Task: estimate the PBEsol ΔSCF on r2SCAN+rVV10 geometries result for an N atom (in C10H26HfN3; bonded to 2 C and Hf; one of 2 alike) of the adsorbed product of the step O-Hf(NEt2)3* → O-Hf(NHEt)(NEt2)2* + CH2=CH2 (earlier: Hf(NEt2)4 binds at O-H and loses NEt2 as HNEt2) on α-cristobalite SiO2(101) with 4.9 single silanols per nm² (coverage 0.61 per nm²) (remark: not checked against measurements; the product may have lower forms).
Answer: core-level N 1s binding-energy shift relative to N bonded to 2 C and Hf in gaseous Hf(NEt2)4 0.11 eV